With r2SCAN+rVV10, we obtain for initially bare Ta(110), after adsorbing 1.1 Cl per nm² (0.92 nm² cell) (remark: from a provisional projection) a mean ICOHP of the intact back bonds to Ta before the modification (surface Ta bonded to 1 Cl of the added atoms) of -2.38 eV and a mean ICOHP of the intact back bonds to Ta after the modification (surface Ta bonded to 1 Cl of the added atoms) of -2.24 eV.